compound	symmetry	system	theory	result
ZrRhCuSi2	I-4m2, tetragonal	neutral Zr-on-Rh antisite, 25 atoms/cell	SCAN	electronic DOS in a window of about ±0.4 eV centered on the Fermi energy 0.436 states/eV per atom
Cu2MnGeSe4	I-42m, tetragonal	-	v2-sregTM	electronic DOS in a window of about ±0.4 eV centered on the Fermi energy 0.171 states/eV per atom; spin polarisation near the Fermi level 15.15 %; maximum local spin moment 4.139 μB
K3Sb2	C2/c	-	DFT (PBEsol)	electronic DOS in a window of about ±0.4 eV centered on the Fermi energy 0.676 states/eV per atom
HgCr2Se4	I4_1/amd, tetragonal	Ag-on-Hg substitution, 1 in every 4 substituted	r2SCAN meta-GGA	electronic DOS in a window of about ±0.4 eV centered on the Fermi energy 0.226 states/eV per atom; spin polarisation near the Fermi level 52.49 %; net spin magnetization integrated over the cell 23.16 μB; maximum local spin moment 3.069 μB